Calculated properties

Calculations on CO2(ads) → CO(ads) + O(ads) on the Ir(111) surface with RPBE//rev-vdW-DF2 yield an energy of the activated complex relative to the reactant in the gas phase of 1.09 eV. With RPBE//rev-vdW-DF2, we obtain for N2H4* → 2 NH2* on Cl-precovered Rh(111) (4.0 Cl/nm²) (periodic surface cell of 1.01 square nanometres) (remark: any barrier to entering the layer is left out) an energy of the activated complex relative to the reactant in the gas phase of -0.11 eV. With optB88-vdW//rev-vdW-DF2, we obtain for the reaction HCOOH* → COOH* + H* on Mo(110) precovered with 6.2 O per nm² (1.12 nm² cell) (remark: the same calculation in rev-vdW-DF2 missed its lab check on clean surfaces' barriers; the barrier may be too high, as the path starts above the reactants' lowest state; the layer rearranges into a higher form than its reference, and a lower one may exist; any barrier to entering the layer is left out) an energy of the activated complex relative to the reactant in the gas phase of -0.75 eV. Calculations on AlH(CH3)2(ads) → AlH(CH3)(ads) + CH3(ads) on RuAl(100) (Al termination, Ru precoverage 22.3 nm⁻²) (periodic surface cell of 1.07 square nanometres) with RPBE//rev-vdW-DF2 (remark: the barrier may be far too high, as the path may not begin at the reactant's lowest pose; the program warned about an electronic state; the layer is metastable; further bonds break past the saddle) yield an energy of the activated complex relative to the reactant in the gas phase of -2.58 eV and a transition-state energy relative to that on the clean surface, both referenced to the gas phase of -1.99 eV. With optB88-vdW//rev-vdW-DF2, we obtain for Si3H8* dissociation to SiH3SiH2* and SiH3* on the silicon-terminated (021) surface of C49-phase TiSi2 (a < c < b setting) (remark: the same calculation in rev-vdW-DF2 missed its lab check; further bonds break past the saddle) an energy of the activated complex relative to the reactant in the gas phase of -0.65 eV. With r2SCAN+rVV10//rev-vdW-DF2, we obtain for the reaction Ru(C6H6)(chd)* → Ru(cyclo[CH2CHCHCHCHCH])(C6H6)* + H* on Ru(0001) precovered with 7.5 O per nm² (1.59 nm² cell, chd: 1,3-cyclohexadiene) (remark: the same calculation in rev-vdW-DF2 missed its lab check on clean surfaces' barriers; any barrier to entering the layer is left out) an energy of the activated complex relative to the reactant in the gas phase of -0.39 eV. With RPBE//rev-vdW-DF2, we obtain for the reaction Al(CH3)3* → Al(CH3)2* + CH3* on Al-terminated θ-CuAl2(001) precovered with 2.2 hfac per nm² (1.83 nm² cell, hfac: hexafluoroacetylacetonate) (remark: the surface itself rearranges; counts from the reactant's rearranged layer; the search may have missed a lower arrangement of the layer) an energy of the activated complex relative to the reactant in the gas phase of 1.51 eV. With RPBE//rev-vdW-DF2, we obtain for splitting of chemisorbed SiBr3Cl into adsorbed SiBr2Cl and a bromine adatom on Si-terminated MoSi2(112) with the tetragonal structure an energy of the activated complex relative to the reactant in the gas phase of 0.90 eV. With RPBE//rev-vdW-DF2, we obtain for CO2* dissociation to CO* + O* on the RhAl(110) surface exposing both Al and Rh an energy of the activated complex relative to the reactant in the gas phase of 0.69 eV. With optB88-vdW//rev-vdW-DF2, we obtain for the reaction Al(C2H5)2(EtCp)* → Al(C2H5)(EtCp)* + C2H5* on Al/Ni-terminated NiAl(110) (remark: the same calculation in rev-vdW-DF2 missed its lab check; the path may not begin at the reactant's pose) an energy of the activated complex relative to the reactant in the gas phase of -1.28 eV. Calculations on the reaction H2O* → OH* + H* on Si-terminated CoSi2(111) precovered with 5.4 SiCl per nm² (1.12 nm² cell) with rev-vdW-DF2 (remark: this method missed its lab check on clean surfaces' barriers; any barrier to entering the layer is left out) yield an energy of the activated complex relative to the reactant in the gas phase of -0.08 eV. With optB88-vdW//rev-vdW-DF2, we obtain for splitting of chemisorbed SiI2 into adsorbed SiI and an iodine adatom on Si-terminated WSi2(112) with the tetragonal structure (remark: the same calculation in rev-vdW-DF2 missed its lab check; the saddle is mainly another motion than the bond's breaking) an energy of the activated complex relative to the reactant in the gas phase of -2.36 eV.